Calculated properties

Rh(111) with adsorbed cyclo-C(CH3)CH2CH2CHCH
functional: rev-vdW-DF2
closest C(ads)–Rh(surf) contact: 2.11 Å
longest intra-adsorbate C-C bond length: 1.54 Å